DFT results

* Ge$_2$BF$_7$ (#62): r²SCAN+rVV10 average Bader volume of Ge 17.2 Å³, average Bader volume of B 1.0 Å³, average Bader volume of F 14.1 Å³
* RbCl$_2$F$_8$ (#12): r2SCAN average Bader volume of Rb 28.2 Å³, average Bader volume of Cl 12.5 Å³, average Bader volume of F 15.0 Å³
* RhFeZrSi$_2$ (#119): r2SCAN average Bader volume of Zr 14.2 Å³, average Bader volume of Fe 12.3 Å³, average Bader volume of Rh 18.6 Å³, average Bader volume of Si 14.3 Å³
* Cr$_2$As (#129): r2SCAN average Bader volume of Cr 12.3 Å³, average Bader volume of As 22.0 Å³
* BaRb$_4$Ge$_3$O$_9$ (#5): r2SCAN average Bader volume of Rb 25.8 Å³, average Bader volume of Ba 24.7 Å³, average Bader volume of Ge 8.4 Å³, average Bader volume of O 17.8 Å³
* ZnIrRh$_3$ (#12): r2SCAN average Bader volume of Rh 14.4 Å³, average Bader volume of Ir 15.2 Å³, average Bader volume of Zn 10.7 Å³
* Ag3IrF8 (C2): r2SCAN average Bader volume of Ag 18.7 Å³, average Bader volume of Ir 12.1 Å³, average Bader volume of F 13.4 Å³
* NaYCu2P2 (#164): r2SCAN average Bader volume of Na 9.2 Å³, average Bader volume of Y 14.3 Å³, average Bader volume of Cu 16.4 Å³, average Bader volume of P 25.7 Å³
* ZnAg$_3$ (#139): r2SCAN average Bader volume of Ag 17.4 Å³, average Bader volume of Zn 13.8 Å³
* 2H-copper(I) chromite: r²SCAN+U average Bader volume of Cu 14.2 Å³, average Bader volume of Cr 7.6 Å³, average Bader volume of O 10.9 Å³
* Nb$_3$Se$_4$S$_2$ (#156): r²SCAN+rVV10 average Bader volume of Nb 13.5 Å³, average Bader volume of Se 27.0 Å³, average Bader volume of S 25.7 Å³
* BiPt$_2$Y$_2$Sb (#6): r2SCAN average Bader volume of Y 15.7 Å³, average Bader volume of Pt 27.6 Å³, average Bader volume of Bi 30.9 Å³, average Bader volume of Sb 29.1 Å³
* Np$_2$NaF$_9$ (#62): r²SCAN+U average Bader volume of Na 9.2 Å³, average Bader volume of Np 14.6 Å³, average Bader volume of F 13.9 Å³
* Sn$_3$Nb$_{12}$Ta (#47): r2SCAN average Bader volume of Ta 19.7 Å³, average Bader volume of Nb 17.4 Å³, average Bader volume of Sn 22.6 Å³
* PdNi$_7$Fe$_4$ (#2): r2SCAN average Bader volume of Fe 10.7 Å³, average Bader volume of Ni 11.4 Å³, average Bader volume of Pd 14.8 Å³
* TlNaRbF$_3$ (#11): r2SCAN average Bader volume of Rb 24.6 Å³, average Bader volume of Na 8.7 Å³, average Bader volume of Tl 33.9 Å³, average Bader volume of F 17.0 Å³